Q: What does r²SCAN give for tetragonal intermetallic PtCuAgAu (P4mm)?
A: The Drude plasma energy ħΩ_p is 6.84 eV, the r.m.s. Fermi speed is 9.34 ×10⁵ m/s, the ρλ is 10.0 ×10⁻¹⁶ Ω m², the minimum plasma energy ħω_p is 6.05 eV, the Drude plasma energy (maximum over directions) is 7.21 eV and the figure of merit ρλ along the optimal transport axis is 8.69 ×10⁻¹⁶ Ω m².

Task: estimate the r²SCAN result for Sc3CoGa2 (Pnma).
Answer: Drude plasma energy ħΩ_p 1.95 eV, r.m.s. Fermi speed 2.41 ×10⁵ m/s, ρλ 32.3 ×10⁻¹⁶ Ω m², minimum plasma energy ħω_p 1.41 eV, Drude plasma energy (maximum over directions) 2.60 eV and figure of merit ρλ along the optimal transport axis 17.8 ×10⁻¹⁶ Ω m²

Task: estimate the r²SCAN result for monoclinic intermetallic Sr3In2Sn4 (C2/m).
Answer: Drude plasma energy ħΩ_p 1.58 eV, r.m.s. Fermi speed 4.63 ×10⁵ m/s, ρλ 101 ×10⁻¹⁶ Ω m², minimum plasma energy ħω_p 0.79 eV, Drude plasma energy (maximum over directions) 2.29 eV and figure of merit ρλ along the optimal transport axis 56.7 ×10⁻¹⁶ Ω m²

Task: estimate the r²SCAN result for tetragonal tantalum arsenide Ta3As (I-4).
Answer: Drude plasma energy ħΩ_p 1.81 eV, r.m.s. Fermi speed 2.12 ×10⁵ m/s, ρλ 34.9 ×10⁻¹⁶ Ω m², minimum plasma energy ħω_p 1.62 eV, Drude plasma energy (maximum over directions) 2.15 eV and figure of merit ρλ along the optimal transport axis 28.3 ×10⁻¹⁶ Ω m²

Q: What does r²SCAN give for Sr3Ca (C2/m)?
A: The Drude plasma energy ħΩ_p is 2.19 eV, the r.m.s. Fermi speed is 2.90 ×10⁵ m/s, the ρλ is 32.7 ×10⁻¹⁶ Ω m², the minimum plasma energy ħω_p is 1.67 eV, the Drude plasma energy (maximum over directions) is 2.87 eV and the figure of merit ρλ along the optimal transport axis is 21.5 ×10⁻¹⁶ Ω m².

Task: estimate the r²SCAN result for tetragonal calcium gold aluminum germanide Ca2Au4Al3Ge (P-4m2).
Answer: Drude plasma energy ħΩ_p 5.09 eV, r.m.s. Fermi speed 7.47 ×10⁵ m/s, ρλ 14.7 ×10⁻¹⁶ Ω m², minimum plasma energy ħω_p 2.36 eV, Drude plasma energy (maximum over directions) 6.01 eV and figure of merit ρλ along the optimal transport axis 10.7 ×10⁻¹⁶ Ω m²

Task: estimate the r2SCAN+rVV10 result for orthorhombic barium copper americium selenide BaCuAmSe3 (Cmcm).
Answer: Drude plasma energy ħΩ_p 1.39 eV, r.m.s. Fermi speed 2.07 ×10⁵ m/s, ρλ 57.0 ×10⁻¹⁶ Ω m², minimum plasma energy ħω_p 0.50 eV, Drude plasma energy (maximum over directions) 1.97 eV and figure of merit ρλ along the optimal transport axis 29.5 ×10⁻¹⁶ Ω m²

Task: estimate the r²SCAN result for TiCo2Pd (P4/mmm).
Answer: Drude plasma energy ħΩ_p 3.93 eV, r.m.s. Fermi speed 3.94 ×10⁵ m/s, ρλ 14.3 ×10⁻¹⁶ Ω m², minimum plasma energy ħω_p 3.86 eV, Drude plasma energy (maximum over directions) 4.06 eV and figure of merit ρλ along the optimal transport axis 12.5 ×10⁻¹⁶ Ω m²

Task: estimate the r²SCAN result for rhombohedral barium platinum boride Ba3Pt7B2 (R-3m).
Answer: Drude plasma energy ħΩ_p 2.95 eV, r.m.s. Fermi speed 5.37 ×10⁵ m/s, ρλ 31.5 ×10⁻¹⁶ Ω m², minimum plasma energy ħω_p 2.34 eV, Drude plasma energy (maximum over directions) 3.89 eV and figure of merit ρλ along the optimal transport axis 19.7 ×10⁻¹⁶ Ω m²

Task: estimate the r²SCAN result for Ba2Pt3AuGe4 (P-4m2).
Answer: Drude plasma energy ħΩ_p 4.33 eV, r.m.s. Fermi speed 5.54 ×10⁵ m/s, ρλ 15.5 ×10⁻¹⁶ Ω m², minimum plasma energy ħω_p 3.00 eV, Drude plasma energy (maximum over directions) 4.87 eV and figure of merit ρλ along the optimal transport axis 11.9 ×10⁻¹⁶ Ω m²

Q: What does r²SCAN give for Ba2RhPt3In4 (P-4m2)?
A: The Drude plasma energy ħΩ_p is 3.83 eV, the r.m.s. Fermi speed is 5.06 ×10⁵ m/s, the ρλ is 18.1 ×10⁻¹⁶ Ω m², the minimum plasma energy ħω_p is 2.79 eV, the Drude plasma energy (maximum over directions) is 4.25 eV and the figure of merit ρλ along the optimal transport axis is 14.2 ×10⁻¹⁶ Ω m².

Task: estimate the r²SCAN result for orthorhombic uranium chromium carbide UCrC2 (Pnma).
Answer: Drude plasma energy ħΩ_p 1.07 eV, r.m.s. Fermi speed 1.18 ×10⁵ m/s, ρλ 52.9 ×10⁻¹⁶ Ω m², minimum plasma energy ħω_p 0.96 eV, Drude plasma energy (maximum over directions) 1.16 eV and figure of merit ρλ along the optimal transport axis 49.8 ×10⁻¹⁶ Ω m²